Computed values

- Ca3 Ge3 Pt2 (P2_1/m), neutral carbon in an interstitial position, 32-atom cell, from the pure elements: r2SCAN energy of formation 2.6 eV
- Ir2 K3 O6 (R-3): HSE06 theoretical largest eigenvalue gap in the neighborhood of the Fermi level 0.692 eV, theoretical E_LUMO − E_HOMO 0.237 eV
- Mg8Ag2In (Imm2), Ga substituting for In, 1 in 4: LDA near-Fermi-level density of states (DOS, window half-width ≈ 0.4 eV) 0.307 states/eV per atom
- Ga1 Hf1 Pd1 Ru1 (I-4m2): r2SCAN+D3(BJ) near-Fermi-level density of states (DOS, window half-width ≈ 0.4 eV) 0.283 states/eV per atom
- Nb1 Pt8 (I4/mmm): PBEsol near-Fermi-level density of states (DOS, window half-width ≈ 0.4 eV) 0.802 states/eV per atom
- As1 S2 (C2), two-dimensional (2D) nanosheet, 1 layer: HSE06+D3 theoretical minimum direct band gap 3.539 eV, directionally averaged hole effective mass (harmonic mean) 0.621 m_e
- LiAuH2 (R-3m), (11-20) surface, 11.0 Å film: rev-vdW-DF2 (remark: doubtful: it includes the strain energy of another functional's geometry) γ_surf 0.5 J/m^2
- Ag3 Au4 Sn2 (C2/m), (100) surface, 4.4 Å film: SG4 (remark: doubtful: it includes the strain energy of another functional's geometry) γ_surf 0.9 J/m^2
- Nb3 Pt2 V3 (R32), (10-10) surface, 8.1 Å film: r2SCAN nearest-neighbor distance averaged over all atoms 2.521 Å, geometric slab thickness excluding atomic radii 6.791 Å, min. internuclear distance 2.375 Å
- ordered Hf0.5Zr0.5Fe2 (F-43m), neutral zirconium monovacancy, 24-atom cell: LDA near-Fermi-level density of states (DOS, window half-width ≈ 0.4 eV) 1.087 states/eV per atom, spin polarisation of the electronic states near the Fermi level -7.14 %, cell spin magnetic moment 23.14 μB, highest spin magnetic moment among all atomic sites 1.789 μB
- Br5 Cl1 Cs2 Ir1 (I4mm), (100) surface, 14.7 Å film: HSE06 ionisation energy 6.9 eV
- Mg2 P4 Si1 Sn1 (I-4), bismuth substitutional on tin, 1 in 8: GW (G0W0 from r2SCAN) theoretical largest eigenvalue gap in the neighborhood of the Fermi level 0.923 eV, theoretical E_LUMO − E_HOMO 0.519 eV
- RhNiAl2, (110) film, about 12 Å thick: r2SCAN near-Fermi-level density of states (DOS, window half-width ≈ 0.2 eV) 0.488 states/eV per atom
- Ag1 Cu4 F8 (C2/m), neutral copper monovacancy (site 2 of 2), 26-atom cell, from the pure elements: BEEF-vdW (remark: doubtful: it includes the strain energy of another functional's geometry) energy of formation 0.9 eV
- La, slab cut parallel to the (0001) plane, about 15 Å thick, with Ce for the outermost La: PBEsol work function Φ 3.3 eV
- As1 In4 P1 Sb2 (P3m1), (11-20) surface, 8.8 Å film: HSE06 EA 3.7 eV
- C7 Hf3 Ta4 (C2/m), neutral tantalum monovacancy (site 2 of 2), 42-atom cell, from the pure elements: HSE06 (remark: doubtful: it includes the strain energy of another functional's geometry) energy of formation 4.9 eV
- Ge3 Si7 Sn4 (P1), neutral silicon monovacancy (site 7 of 7), 28-atom cell, from the pure elements: mBEEF (remark: doubtful: it includes the strain energy of another functional's geometry) energy of formation 1.0 eV
- K4CdBi2 (R-3m), (11-20) surface, 15.2 Å film: r2SCAN γ_surf 0.3 J/m^2
- SrLa4Te5 (I4/mmm), (100) surface, 4.5 Å film: r2SCAN γ_surf 0.7 J/m^2
- Ti5Ni4Pd2Al (Imm2): PET-OMat-S (machine-learned potential) formation energy from the elements -0.5 eV per atom
- ordered Mg0.5Hg0.5Se (Pna2_1), (100) surface, 7.4 Å film: HSE06 theoretical minimum direct band gap 2.345 eV
- MgAu6Zn5 (Immm), (001) surface, 13.1 Å film: HSE06 near-Fermi-level density of states (DOS, window half-width ≈ 0.2 eV) 0.233 states/eV per atom
- Ni3 Pd1 Sc4 (R-3m), (10-10) surface, 6.5 Å film: HSE06 near-Fermi-level density of states (DOS, window half-width ≈ 0.2 eV) 0.573 states/eV per atom